r2SCAN meta-GGA predicts that interstitial W in alpha-Al2O3 (R-3c) (net spin 0 μB at charge 0 and 1 μB at charge -1) (remark: a lower electronic state was found; one charge is never the lowest (negative U); one vibration describes it poorly; from an extrapolated curve; such values missed their lab check) has a Huang Rhys factor (charge -1, from the geometry of charge 0) of 43.
LDA on PBEsol geometries predicts that randomly located carbon interstitial defects (C_i) in CoSi2 (Fm-3m, cubic) (5.8 per 100 lattice sites, begun on the site that a DFT search chose) (remark: the interstitials may not be on their most stable site) has a change in energy per interstitial (if begun instead on the site that a learned potential chose) of 0.24 eV and a change in energy per interstitial (if begun instead near sites of Co, with those atoms pushed between the sites) of 0.19 eV.
HSE06 ΔSCF on r²SCAN+rVV10 geometries gives an F atom (bonded to Si, and to Si of the surface; one of 2 alike) of intact adsorbed SiF4 on bare β-Si3N4 (0001) surface (coverage 0.67 per nm²) (remark: not checked against measurements; the surface is metastable, as it has a lower form; partly dissociated, with a bond stretched by over 18%; at best metastable, as a reacted form is lower) a core-level F 1s binding-energy shift (relative to F bonded to Si in gaseous SiF4) of -1.07 eV.
r²SCAN+rVV10 on rev-vdW-DF2 geometries gives an ordered monolayer of the alkyne C8H6 (R-C≡CH → RCC* + ½ H2, R = phenyl) on pristine Al(111) (4.15 molecules per nm², 2 per cell) (remark: not checked against measurements; a thicker slab binds a little more weakly) a reaction energy per molecule (from the uncoated surface and the gas, negative if favourable) of -1.02 eV.
RPBE predicts that interstitial B at the coincidence interface of Al-terminated θ-CuAl2(001) with Ti(0001) (one solute atom per 1.08 nm², matched at 3:15 surface cells, rotated by 15°, Ti strained by 0.1% and -3.6%) (remark: not checked against measurements; an idealized interface, with no sites tried inside the Ti; the partner has distorted; may depend strongly on the coverage; the interface was relaxed in a higher electronic state) has a segregation energy from an interstitial site in bulk CuAl2 (negative if bound) (most stable site) of -2.07 eV.
Experimentally, Ni3Si (Pm-3m) has a formation enthalpy of -149 kJ/mol (298 K). optB86b-vdW on r²SCAN geometries gives Ni3Si (Pm-3m, cubic) an energy of formation of -0.5 eV per atom.
transition-state theory on r²SCAN+rVV10 predicts that the reaction Si-O + NH3 → Si-NH2 + H-O of one molecule with one Si-O bond in ZrSiO4 glass (at one 1.64 Å bond picked as typical, with the attacked Si bonded to 4 O, and the leaving O to 1 Si and 2 Zr at angles of 113° and 132° to the bond) (remark: not checked against measurements; a learned potential made the glass; other bonds change too; includes the molecule's move from another atom, where it may react more easily; rough, as the saddle's unstable mode wasn't resolved; no tunnelling or back reaction) has a log10 of the prefactor in s⁻¹ (including the zero-point term, 25 °C) of 13.3, a log10 of the prefactor in s⁻¹ (including the zero-point term, 400 °C) of 12.6 and a log10 of the prefactor in s⁻¹ (including the zero-point term, 900 °C) of 12.3.
r²SCAN+rVV10 predicts that XeF2 on the clean wurtzite ZnO(10-10) surface (coverage 0.75 per nm², intact) (remark: at best metastable, as a reacted form is lower in r2SCAN+rVV10) has a net Bader charge on the adsorbate of -0.02 e and a vacuum level shift on adsorption of -0.25 eV.
r²SCAN+rVV10//rev-vdW-DF2 gives Nb(cyclo[CCHCHCHCH]) adsorbed on Si-terminated NbSi2(10-12) precovered with 15.6 Si per nm² (1.53 nm² cell) (remark: the same calculation in rev-vdW-DF2 missed its lab check on clean surfaces; the surface itself rearranges; the layer rearranges into a lower form than its reference; the layer has a lower arrangement that the search missed; the layer is metastable) a formation energy (against Nb(s), CH4(g) and H2(g)) of 4.24 eV.
HSE06//r²SCAN+rVV10 gives the reaction O(surface) + Cl2(g) → 2 Cl(surface) + 1/2 O2(g) on Cl-substituted anatase TiO2(001), with 5.5 O/nm² of the initially bare surface replaced by 2 Cl per O (1.28 nm² cell) (remark: not checked against measurements; a rebuilt layer, which a real surface needn't reach; the starting surface has a lower form) a mean reaction energy (from zero up to this coverage) of -0.35 eV.
r²SCAN ΔSCF on r²SCAN+rVV10 geometries gives a surface N atom (bonded to 3 Al, and to C of the adsorbate; 0.1 Å above the adsorbate-free surface's top heavy atom) beside intact adsorbed CF2 on clean AlN(10-10) (coverage 1.08 per nm²) (remark: its lab check passed, but had no case like this; at best metastable, as a reacted form is lower) a core-level N 1s binding energy (from the vacuum level of the adsorbate-free surface, calibrated to one measured line) of 402.58 eV, a core-level N 1s binding-energy shift (relative to the substrate's own line) of 1.47 eV, an initial-state part of the N 1s shift (relative to the substrate's own line) of 1.23 eV and a final-state (screening) part of the N 1s shift (relative to the substrate's own line) of 0.24 eV.
RPBE//rev-vdW-DF2 predicts that the reaction Ir(CH2CHCHCH2)(Cp)* → Ir(CH2CHCCH2)(Cp)* + H* on Ir(211) precovered with 7.7 O per nm² (1.82 nm² cell) (remark: the barrier may be too high, as the path starts above the reactants' lowest state) has an energy of the transition state relative to the gas-phase reactant of 1.95 eV.
transition-state theory with Eckart tunneling on r²SCAN-D4//ωB97X-D3(BJ) gives the gas-phase abstraction Pt(MeCp)(CH3)3 + O → Pt(cyclo[C(CH2)CHCHCHCH])(CH3)3 + OH (remark: not checked against measurements) a log10 of the rate constant in cm³ molecule⁻¹ s⁻¹ (100 °C, high-pressure limit) of -9.3, a log10 of the rate constant in cm³ molecule⁻¹ s⁻¹ (200 °C, high-pressure limit) of -9.3, a log10 of the rate constant in cm³ molecule⁻¹ s⁻¹ (300 °C, high-pressure limit) of -9.4 and a log10 of the rate constant in cm³ molecule⁻¹ s⁻¹ (400 °C, high-pressure limit) of -9.6.
rev-vdW-DF2 gives C2H4 on W(110) with one threefold-hollow O per two surface W atoms in a (2×1) arrangement (coverage 0.88 per nm², intact) a shortest bond from adsorbate C to surface W of 2.21 Å.
RPBE on rescaled r²SCAN geometries gives an unsupported (111) film with a thickness of 1.85 nm, made of ScAl (Pm-3m, cubic) (19 atomic layers, both faces Al-terminated, 300 K, current along [10-1]) (remark: not checked against measurements) a ballistic conductance per width of 5.85 G₀/nm, a ballistic conductance per cross-sectional area of 0.242 ×10¹⁵ S/m², a ratio to the bulk's ballistic conductance per area of 0.625 and a ratio to the bulk's conductivity (at the same constant relaxation time) of 0.322.
r²SCAN with a full core hole gives an O atom (of a hydroxyl; neighbours In at 2.16 Å (which has 6 O), In at 2.17 Å (5 O), In at 2.33 Å (5 O); H at 0.990 Å; 0.99 Å from the defect) at interstitial H (charge +1; as a hydroxyl; nearest metals In at 2.6 Å, In at 2.6 Å, In at 2.7 Å, Zn at 2.8 Å and Zn at 2.9 Å) in indium zinc oxide (amorphous, 2 In per 1 Zn) (remark: such values missed their lab check; a learned potential made the glass) a shift of the onset of the O K-edge absorption (relative to the same atom without the defect) of 2.15 eV and a shift of the centroid of the O K-edge absorption (relative to the same atom without the defect) of 1.00 eV.
HSE06//r²SCAN+rVV10 predicts that the removal of one surface atom as GaBr3(g) on (10-10) surface of GaN, capped with one OH per top-layer Ga and one H per top-layer N, in which 6.1 OH per nm² have been replaced by Br (0.99 nm² cell) (remark: not checked against measurements; an upper bound) has a removal energy (at the easiest site found, with any ligands taken from the surface) of 3.94 eV.
HSE06 hybrid DFT predicts that NO on Se's site in free-standing monolayer InSe (remark: the defect holds the carrier little better than the perfect sheet does; such values missed their lab check) has a transition level above valence band (+2/+1) of -0.71 eV, a transition level below conduction band (+2/+1) of 2.97 eV and a transition level relative to the vacuum level (+2/+1) of -7.14 eV.
HSE06 on r²SCAN geometries gives an In atom (bonded to 5 O and 1 H; to 5 O without the defect; 1.82 Å from the defect) at interstitial H (charge -1; as H on metal; nearest metals Zn at 1.7 Å, In at 1.8 Å, Ga at 2.8 Å, Ga at 2.9 Å and Ga at 3.4 Å) in amorphous In-Ga-Zn oxide (In:Ga:Zn = 1:4:1) (remark: such values missed their lab check, which had only other elements; a learned potential made the glass; usually not the lowest form at this charge) a quadrupole coupling C_Q of ¹¹⁵In of -154 MHz.
r2SCAN meta-GGA predicts that the recoil ejection of GeH from the surface of germanium (100)-(2×1) whose dimers each carry one SH and one hydrogen, with all SH on one side of the row (kick along the outward normal to the group GeH as a whole, which has 3 Ge-Ge bonds to the surface and whose Ge lies 2.34 Å below the highest atom, 1.28 nm² cell at 0 K) has a mean length of its Ge-Ge bonds to the surface (before the kick) of 2.47 Å, a Ge-H bond length within the group (before the kick) of 1.54 Å and a total Bader charge of the group (before the kick) of 0.05 e.
harmonic transition-state theory on optB88-vdW//rev-vdW-DF2 predicts that the decomposition of MoBr4* to MoBr3* + Br* over silicon-terminated Mo3Si(110) with preadsorbed hydrogen (14.8 atoms/nm²) (1.35 nm² cell) (remark: the same calculation in rev-vdW-DF2 missed its lab check on clean surfaces' barriers; the layer rearranges into a higher form than its reference, and a lower one may exist; an adsorbed state may be short-lived; may be too fast, as any rise to the separated fragments isn't counted) has a log10 of the forward rate constant in s⁻¹ (200 °C) of 9.0, a log10 of the forward rate constant in s⁻¹ (300 °C) of 9.7 and a log10 of the forward rate constant in s⁻¹ (400 °C) of 10.1.
r²SCAN+rVV10 gives the reaction Si-N + HCl → Si-Cl + H-N of one molecule with one Si-N bond in amorphous Si4O5N2 (at one 1.75 Å bond picked for a low transition state, with the attacked Si bonded to 2 O and 2 N, and the leaving N to 3 Si at angles of 115° and 129° to the bond) (remark: a learned potential made the glass) a computed gap of the cell at Γ (before the molecule comes) of 4.91 eV and a computed gap of the cell at Γ (with the molecule beside it, before it reacts) of 4.92 eV.
RPBE predicts that Ag at the coherent Ir(111)/Ru(0001) interface (one solute atom per 0.77 nm², matched at 1:1 surface cells, rotated by 0°, Ru strained by 0.5% and 0.5%) (remark: the same calculation in r2SCAN missed its lab check; an idealized interface, with no sites tried inside the Ru; the conductor would break within itself first) has a Rice-Wang change in the work of separation per solute atom (negative if embrittling) (solute on the Ru fracture surface) of -1.56 eV.
r²SCAN on r²SCAN+rVV10 geometries gives an N atom (bonded to 2 C and W, and to Hf of the surface; one of 2 alike) of intact adsorbed W(NtBu)2(NMe2)2 on OH-terminated m-HfO2(-111) (terminal OH: 2.3 nm⁻², bridging OH: 2.3 nm⁻²) (coverage 0.57 per nm²) (remark: at best metastable, as a reacted form is lower) a Bader charge of N (ground state) of -1.29 e, a Bader charge of N (with the core hole, counting its charge) of -1.21 e, an adsorbate's gain of Bader electrons with the core hole (which overstates the charge transfer) of 0.19 and a range of the initial-state N 1s shifts over the like atoms (highest less lowest) of 0.19 eV.